First-principles data

Ba2V4Te3O18 (space group No. 15), geometry optimized with r2SCAN
functional: HISS
computed direct gap E_g^dir: 4.79 eV

vaesite (NiS2), geometry optimized with r2SCAN
functional: HISS
computed direct gap E_g^dir: 3.28 eV